Task: estimate the DD-PBE0 on HSE06 geometries result for a cobalt dopant on a silicon site (Co_Si) in zinc blende SiGe (an ordered alloy, charge 0, spin 1/2, about C3v symmetry, nucleus: Ge with 3 Si at 2.39 to 2.41 Å and 1 Co at 2.40 Å, 2.4 Å from the atom with the most spin, mean of 3 alike) (remark: may be spin-contaminated; the isotropic part lacks core polarization).
Answer: isotropic ⁷³Ge hyperfine coupling a 11.7 MHz and axial ⁷³Ge hyperfine coupling b (A∥ = a + 2b) 4.82 MHz

Q: What does DD-PBE0 on HSE06 geometries give for hydrogen in an interstitial position (H_i) in germanium (Ge) (at the measured lattice, charge 0, spin 1/2, about D3d symmetry, nucleus: Ge with 4 Ge at 2.45 Å, 9.24 Å from the atom with the most spin, mean of 6 alike) (remark: this charge is never the stable one; probably depends on the cell's size; the isotropic part lacks core polarization)?
A: The isotropic ⁷³Ge hyperfine coupling a is -6.35 MHz and the axial ⁷³Ge hyperfine coupling b (A∥ = a + 2b) is -0.03 MHz.

Task: estimate the PBEsol on HSE06 geometries result for the aluminum–aluminum complex (Al_Ge–Al_Ge) in α-quartz germanium dioxide (space group No. 152) (charge -1, spin 1/2, about C1 symmetry, nucleus: Ge with 4 O at 1.70 to 1.75 Å, 4.35 Å from the atom with the most spin) (remark: the isotropic part lacks core polarization).
Answer: isotropic ⁷³Ge hyperfine coupling a 1.40 MHz and axial ⁷³Ge hyperfine coupling b (A∥ = a + 2b) -0.07 MHz